V_O near the a-SiO2/a-InGaZnO4 interface, model 2, 2.1 Å into the amorphous InGaZnO4 from interface 2, total charge +1, reaction: H in the O vacancy → the vacancy + H on a nearby anion | HSE06 + transition-state theory with a kT/h prefactor (remark: one path at one site in one model; an end point may not be fully relaxed; may include a change elsewhere in the stack; the end differs between HSE06 and r2SCAN; not checked against measurements) | log10 of the zero-point-corrected reverse rate per second (at 125 °C) -5.7 | log10 of the zero-point-corrected reverse rate per second (at 400 °C) 2.2
Si dangling bond bonded to two Si atoms and one O atom near the SiO2/strained Si0.75Ge0.25(001) interface, Si0.75Ge0.25 at the in-plane lattice constant of Si, 0.7 Å into the Si0.75Ge0.25 from interface 2, total charge 0, reaction: Si-H + H′2 → Si-H′ + HH′ | RPBE + transition-state theory with a kT/h prefactor (remark: one path at one site in one model; the products have a lower arrangement; the same calculation in HSE06 missed its lab check) | log10 of the zero-point-corrected reverse rate per second (at 125 °C) -3.4 | log10 of the zero-point-corrected reverse rate per second (at 400 °C) 3.5
regular O atom near the a-HfO2/a-In2O3 interface, 4.2 Å into the amorphous In2O3 from interface 2, total charge +1, reaction: O-H → H on another O, sought towards the channel's middle | HSE06 + transition-state theory with a kT/h prefactor (remark: one path at one site in one model; an end point may not be fully relaxed; may include a change elsewhere in the stack; not checked against measurements) | log10 of the zero-point-corrected reverse rate per second (at 125 °C) 8.3 | log10 of the zero-point-corrected reverse rate per second (at 400 °C) 10.4